{"formula": "BSe", "case": "neutral B vacancy in a sheet, 36-atom simulation cell, B-rich chemical potentials", "xc": "DFT (PBEsol)", "energy of formation [eV]": 1.9}